Computed values

We ran PBE on Ti5SiN8 [R-3m, #166] and found that its D_calc is 4.248 g/cm^3, its ⟨d_NN⟩ is 1.955 Å, its lattice constant a is 5.980 Å, its cell length c is 14.37 Å and its avg. 1NN shell distance (Ti site) is 2.024 Å.